Li8Cu (I4/mmm, No. 139) ((100) plane strained biaxially by +2%) was studied in r²SCAN+D3(BJ), where its density of states within about 0.2 eV of the Fermi level equals 0.428 states/eV per atom. Within LDA, Ta2Mo5 (R-3m, No. 166) is found to have a density of states within about 0.2 eV of the Fermi level of 0.476 states/eV per atom. Within r²SCAN+SOC, CaAu5Si2 (Immm, No. 71) (+1% strain applied along the [010] axis) is found to have a density of states within about 0.2 eV of the Fermi level of 0.302 states/eV per atom. Ga4NAs2P (R3m, No. 160) (pressure: 7.5 GPa) was studied in revTPSS, where its density of states within about 0.2 eV of the Fermi level equals 0.059 states/eV per atom. Sc3Cu4 (I4/mmm, No. 139) (under biaxial strain of +1.6% in the (001) plane, other dimensions fixed) was studied in HISS, where its density of states within about 0.2 eV of the Fermi level equals 0.350 states/eV per atom, its spin polarisation near the Fermi level equals 14.97 % and its largest spin moment on one atom equals 0.290 μB. Within r2SCAN, Ti2AlC MAX phase (P63/mmc, No. 194) (-1% strain applied along the [0001] axis) is found to have a density of states within about 0.2 eV of the Fermi level of 0.320 states/eV per atom, an energy relative to the unstrained cell of 1.197 meV/atom and a uniaxial stress, positive in tension of -2.795 GPa. Within r2SCAN, In3Se4 (R-3m, No. 166) (pressure: 2 GPa) is found to have a density of states within about 0.2 eV of the Fermi level of 0.151 states/eV per atom. Within LDA, OsRuRh8 (P2/m, No. 10) ((100) plane strained biaxially by -2%) (remark: doubtful: the average over energy may be far from the value at the Fermi level itself, and can even change the other way) is found to have a density of states within about 0.2 eV of the Fermi level of 1.128 states/eV per atom. EuMg2AgSi (I4mm, No. 107) was studied in PBEsol+SOC, where its density of states within about 0.2 eV of the Fermi level equals 1.377 states/eV per atom, its largest spin moment on one atom equals 6.465 μB and its largest orbital moment on one atom, in size equals 0.528 μB. Mn3Pt2Fe3 (R-3m, No. 166) (pressure: 3 GPa) was studied in HSE06 (remark: not the ground state; doubtful: the run may have ended in a false, metastable or unconverged electronic or spin state), where its density of states within about 0.2 eV of the Fermi level equals 0.206 states/eV per atom, its spin polarisation near the Fermi level equals 30.13 % and its largest spin moment on one atom equals 3.899 μB. Within rVV10, ZrTaSe2Te2 (P-3m1, No. 164) (pressure: 1 GPa) is found to have a density of states within about 0.2 eV of the Fermi level of 0.508 states/eV per atom. Sn4HgSeTe4 (I4mm) was studied in r2SCAN, where its density of states within about 0.2 eV of the Fermi level equals 0.255 states/eV per atom.